Formula  Symmetry  Theory  Calculated band gap [eV]
KNa₂PO₄  No. 121  r2SCAN  5.1
Cs₃RbPd₂Te₄  No. 5  revPBE0  1.9
SrCaMgGa  No. 216  r2SCAN  0.0
In₂AlAs₂Sb  No. 8  r2SCAN  0.5